Computed values

compound & space group & system & theory & remark & net spin on all the Hf atoms [electrons] & net spin on all the Mg atoms [electrons] & net spin on all the O atoms [electrons] & net spin on all the Si atoms [electrons] \\
\hline
monoclinic HfO2 & P21/c & Mg on Hf's site next to Si on Hf's site, charge -1, spin 1/2, about C1 symmetry & DFT-HSE06 & this charge is never the stable one & -0.02 & 0.00 & 1.02 & 0.00 \\